Within rev-vdW-DF2, CpH adsorbed on Ru/Si-terminated CsCl-type RuSi(110) is found to have a ΔZPE of adsorption of 0.05 eV, a q_Bader(ads) of -0.23 e, an adsorption-induced work function shift Δφ for a surface area of 0.97 nm² per adsorbate of -0.89 eV and a harmonic ν_max of the adsorbate of 3101 cm⁻¹.
Within scalar-relativistic MP2, a two-atom system of uncharged Be and Ni in free space (lowest electronic state found, spin-unrestricted) (remark: unlike r2SCAN's) is found to have an excess of α over β electrons at an interatomic distance of 0.6 Å of 0.00.
An O atom (bonded to 1 In and 2 Ga at 1.81 to 2.05 Å) in low-density a-InGaZnO₄ (ρ = 4.75 g/cm³) (defect-free, quenched sample 1) was studied in r2SCAN with semicore states (remark: such values missed their lab check; a learned potential made the glass), where its ¹⁷O quadrupolar coupling constant C_Q equals 4.40 MHz.
Cu/Co(0001) (single adatom, 3% biaxial tensile strain) was studied in RPBE, where its distance to the closest Co atom at the transition state for the easiest surface hop equals 2.38 Å, its height above the topmost atom of the clean surface at the saddle point of the lowest-barrier hop equals 1.93 Å, its QTAIM (Bader) charge at the saddle point of the lowest-barrier hop equals -0.03 e and its absolute Hirshfeld spin moment of the adatom at the saddle point of the easiest hop equals 0.06 Bohr magnetons.
Within r²SCAN, interstitial H in amorphous In-Zn oxide (In:Zn = 5:1) (mean over samples) (remark: a learned potential made the glass; the activation energy is too high, to judge by measurements) is found to have a long-range migration enthalpy Em from the ground-state site, q = +1 of 1.26 eV.
Within DD-PBE0 on HSE06 geometries, copper substituting for titanium (Cu_Ti) in rutile TiO₂ (charge 0, spin 3/2, about C1 symmetry, nucleus: O with 3 Ti at 1.91 to 2.00 Å, 3.54 Å from the atom with the most spin, mean of 2 alike) (remark: a lower, rearranged state exists) is found to have a ¹⁷O isotropic hyperfine coupling constant of -1.83 MHz, an electron–nuclear dipolar coupling constant T for ¹⁷O (A∥ = A_iso + 2T) of -1.96 MHz, a ¹⁷O nuclear quadrupole coupling e²Qq/h of 1.55 MHz and a spin density integrated over the atom's Voronoi cell of 0.034 electrons.
NiTe [R3̄m, rhombohedral] (r2SCAN structure) was studied in r2SCAN with spin–orbit coupling (remark: without dispersion, so weakly bound layers or chains may lie too far apart), where its ballistic-limit conductance per cross-sectional area, current crossing the (0001) plane equals 0.475 ×10¹⁵ S/m², its ballistic-limit conductance per cross-sectional area, current crossing the (101̄0) plane equals 0.691 ×10¹⁵ S/m², its ballistic-limit conductance per cross-sectional area, current crossing the (112̄0) plane equals 0.679 ×10¹⁵ S/m² and its ballistic-limit conductance per cross-sectional area, current crossing the (101̄1) plane equals 0.681 ×10¹⁵ S/m².
The reaction C5H13O2Si* → C3H7* + C2H6O2Si* at a full inhibitor layer of trimethoxy(propyl)silane (bound by Si(nPr)(OMe)3 → SiC5H13O2* + CH2O* + ½ H2; 2.0 per nm²) on clean (110) surface of molybdenum (1.54 nm² cell) was studied in transition-state theory on rev-vdW-DF2//r2SCAN+rVV10 (remark: r2SCAN+rVV10 missed its lab check on layers' densities and losses; a higher saddle may lie on the way), where its forward activation energy from the Arrhenius equation at 250 °C equals 0.81 eV, its common logarithm of the forward-reaction rate coefficient in s⁻¹ at 250 °C equals 5.3 and its log10 of the one-way (forward) rate per site in s⁻¹ at 250 °C, with no reverse reaction equals 5.3.
The removal of one surface atom as H2O(g) on HCl-dosed SiO₂ (101) surface (α-cristobalite, initially 4.9 ≡Si-OH per nm², all single silanols) after adsorption of 4.9 HCl per nm² (1.63 nm² cell) was studied in HSE06//r2SCAN+rVV10 (remark: not checked against measurements; an upper bound), where its lowest-energy removal cost among the sites examined, any ligands taken off the surface equals 0.85 eV.
Within HSE06 (partly with r2SCAN force constants) + T-matrix and Boltzmann transport, silicon substituting for boron (Si_B) in cubic BAs (charge +1, no free-carrier scattering, 1e20 defects/cm³) (remark: the same calculation in r2SCAN missed its lab check on dopants that give free carriers) is found to have a lattice thermal conductivity κL at 200 K of 412 W/(m K), a lattice thermal conductivity κL at 400 K of 258 W/(m K) and a lattice thermal conductivity κL at 600 K of 193 W/(m K).
Within r2SCAN+rVV10, a slab model of the orthorhombic Pca21 HfO₂ (101) surface (free-standing, 8 cation layers) (polar axis c, at +3% biaxial strain, bare) (remark: not checked against measurements; it may have no barrier to the lower form; only metastable) is found to have an effective coordination number (ECoN) of cation layer 7 from the positive polar face of 5.6 and an effective coordination number (ECoN) of cation layer 8 from the positive polar face of 4.6.
V_O near the Al₂O₃/Al₀.₂₅Ga₀.₇₅N(0001) interface (3.6 Å into the amorphous Al2O3 from interface 1, the Ga face, (0001), of Al0.25Ga0.75N against Al2O3, at a site bonded to 3 Al) was studied in r²SCAN (remark: one site in one model; shallow levels aren't counted; includes a wider rearrangement of the stack; a lower structure may be missing), where its most stable defect charge state with the Fermi energy at the valence-band maximum of Al₀.₂₅Ga₀.₇₅N equals 2 e and its equilibrium charge state with EF at the conduction band edge of Al₀.₂₅Ga₀.₇₅N equals 0.00 e.